First-principles data

Q: What does rev-vdW-DF2 give for atomic H on CH3C-precovered Ir(111) (3.9 CH3C/nm²) (supercell area of 1.03 nm²)?
A: The shortest adsorbate-to-substrate H–Ir bond distance is 1.60 Å.